When the (001) surface of WMo2Ni3Pd3 in Pmmn (no spin) is calculated with r²SCAN, the surface energy σ is 2.13 J/m^2.

When the (11-20) surface of Ba2NdSbO6 in R-3 is calculated with r²SCAN, the surface energy σ is 1.14 J/m^2.

We ran r²SCAN on the (110) surface of TiGe2O6 in Pnnm and found that its surface energy σ is 1.22 J/m^2.

When the (10-10) surface of Zr6O2N in P-31m is calculated with r²SCAN, the surface energy σ is 1.80 J/m^2.

We ran r²SCAN on the (01-12) surface of Na15CuMo8O32 in R-3m and found that its surface energy σ is 0.58 J/m^2.

When the (10-10) surface of BaLa12Mn3Al4S28 in P3 is calculated with r²SCAN, the surface energy σ is 0.66 J/m^2.

We ran r²SCAN on the (001) surface of PdAu7 in I4/mmm and found that its surface energy σ is 1.08 J/m^2.

When the (001) surface of Nb7Pd14PtAu5 in Cm is calculated with r²SCAN, the surface energy σ is 0.78 J/m^2.

We ran r²SCAN on the (010) surface of K2CdZnP2 in Pmmn (remark: may be polar) and found that its surface energy σ is 0.82 J/m^2.

We ran r²SCAN on the (101) surface of TiV4MnRu2 in P4/mmm and found that its surface energy σ is 2.91 J/m^2.

When the (211) surface of Na4Pd7Ga6 in Im-3m (a different cut) is calculated with r²SCAN, the surface energy σ is 0.87 J/m^2.

When the (011) surface of Si2O3Se in Ima2 is calculated with r²SCAN, the surface energy σ is 0.98 J/m^2.

We ran r²SCAN on the (231) surface of Pt4Zn in I4/m and found that its surface energy σ is 1.65 J/m^2.

When the (10-12) surface of Sr4Ir2O9 in P321 is calculated with r²SCAN, the surface energy σ is 0.92 J/m^2.

We ran r²SCAN on the (0001) surface of Mn2Co3Ge in P-3m1 and found that its surface energy σ is 2.32 J/m^2.

When the (0001) surface of CaCu2S2 in P-3m1 is calculated with r2SCAN+rVV10, the surface energy σ is 0.61 J/m^2.

When the (101) surface of Pb15Zr16O45(TeO3) in P1 is calculated with r²SCAN (remark: perhaps lowered by a distortion), the surface energy σ is 0.86 J/m^2.

We ran r2SCAN+rVV10 on the (110) surface of Ba2BiInS5 in Cmc21 and found that its surface energy σ is 0.74 J/m^2.

We ran r2SCAN+rVV10 on the (100) surface of K2Cd3Te4 in C2/c (remark: may be polar) and found that its surface energy σ is 0.70 J/m^2.

When the (021) surface of Zr2Au3Al4 in Cmce is calculated with r²SCAN, the surface energy σ is 1.59 J/m^2.

When the (110) surface of NiPd3Si4 in Pmc21 (nonmagnetic calculation) is calculated with r²SCAN, the surface energy σ is 1.45 J/m^2.

When the (331) surface of Zr6Pd16Ga7 in Fm-3m is calculated with r²SCAN, the surface energy σ is 1.63 J/m^2.

When the (0001) surface of Hf4TlGaPbN2 in P3m1 is calculated with r²SCAN, the surface energy σ is 0.33 J/m^2.

We ran r²SCAN on the (10-13) surface of Mg2PtIn in P63/mmc and found that its surface energy σ is 1.03 J/m^2.